First-principles data

- α-cristobalite SiO2(101) with 4.9 single silanols per nm², C atom (in C2H7AlN; bonded to 3 H and C) of the adsorbed product of the step O-AlEt2* + NH3 → O-AlEt(NH2)* + C2H6 (earlier: AlEt3 monomer binds at O-H and loses Et as C2H6), coverage 0.61 per nm²: PBEsol ΔSCF on r²SCAN+rVV10 geometries (remark: its lab check passed, but had no case like this; the product may have lower forms) BE(C 1s) relative to E_vac of the surface prior to adsorption (single-line experimental calibration) 289.76 eV